First-principles data

Within DFT-PBEsol, In₆BaSi₂ in P4/mmm, No. 123 is found to have a volume of 25.2 Å³/atom.

Within WC, moissanite-6H (silicon carbide) is found to have a calculated band gap of 1.95 eV. Experimentally, it has a band gap of 3.02 eV (6H, 298 K).

Within GFN1-xTB (tight binding), HfSi₅N₈ in I-4, No. 82 (remark: doubtful: the cell is unstable against strain in DFT) is found to have a shear modulus (Hill average) of 66.24 GPa, a Young's modulus (Hill average) of 177.9 GPa, an elastic constant C11 of 252.6 GPa, an elastic constant C12 of 170.4 GPa, an elastic constant C13 of 152.8 GPa and an elastic constant C33 of 246.5 GPa.

Within DFT-PBEsol, RbBeAs in P63/mmc is found to have an elastic constant C13 of 8.16 GPa, an elastic constant C33 of 72.09 GPa, an elastic constant C44 of 18.82 GPa, a Poisson's ratio (Hill average) of 0.201, a longitudinal speed of sound in a polycrystal of 4.551 km/s and a transverse speed of sound in a polycrystal of 2.783 km/s.

Within DFT-PBEsol, Ru₂BaSbP in I4mm, No. 107 is found to have an elastic constant C33 of 70.91 GPa, an elastic constant C44 of 39.87 GPa, a Poisson's ratio (Hill average) of 0.276, a longitudinal speed of sound in a polycrystal of 4.210 km/s, a transverse speed of sound in a polycrystal of 2.343 km/s and an elastic Debye temperature of 279.1 K.

Zn₃Cd₂Se₃Te₂ in Cm, No. 8 was studied in PET-OMAD-S+D3(BJ) (machine-learned potential), where its volume equals 25.8 Å³/atom.

Within DFT-PBEsol, Sc5BiSe4 in Immm (+0.5% biaxial strain in the (001) plane) is found to have a volume of 21.1 Å³/atom.

TiZrHf₄N₄O₆ in Cm, No. 8 (under an applied pressure of 4 GPa) was studied in hybrid DFT (HSE06), where its calculated smallest direct gap equals 3.734 eV and its median energy of the optical transitions equals 8.463 eV.

Within DFT (LDA), Cu2CoTiSe4 in I-42m (remark: doubtful: it includes the strain energy of another functional's geometry) is found to have a formation energy of -0.22 eV/atom.

orthorhombic perovskite strontium zirconate in Pnma, No. 62 (ε_[100] = +2.4%, uniaxial) was studied in CAM-B3LYP, where its calculated band gap equals 8.51 eV.

Within rev-vdW-DF2, Sn₂TiS₂Te₂Se₂ in C2/m, No. 12 ((100)-plane biaxial strain: -3%, cell clamped out of plane) is found to have a density of states within about 0.2 eV of the Fermi level of 0.369 states/eV per atom, an energy relative to the unstrained cell of 15.20 meV/atom and a mean in-plane stress, positive in tension of -3.229 GPa.

Within PBEsol+DMFT, HgZn₂Co₃Zr₃ in Amm2, No. 38 (ε_biax = -4.5% in the (001) plane) is found to have a largest lasting moment of a d shell in the paramagnet of 0.260 μB, a largest instantaneous moment of a d shell of 1.418 μB and a mass enhancement of the quasiparticles of 1.256.

Sn3Ge3Se5Te in P4mm (+0.8% biaxial strain in the (001) plane) was studied in DFT-PBEsol, where its volume equals 25.2 Å³/atom.

Within LDA (VWN), PuTl3 in Pm-3m (+4.5% biaxial strain in the (111) plane) is found to have a magnetic moment of 0.00 μB/atom.

Within DFT (r2SCAN), SiZrTi₂O₈ in P422, No. 89 is found to have a formation energy of -2.93 eV/atom.

Pd₆Ti₂HfMg₃ in Cmmm, No. 65 was studied in PBEsol+DMFT, where its largest lasting moment of a d shell in the paramagnet equals 0.368 μB, its largest instantaneous moment of a d shell equals 1.654 μB and its mass enhancement of the quasiparticles equals 1.201.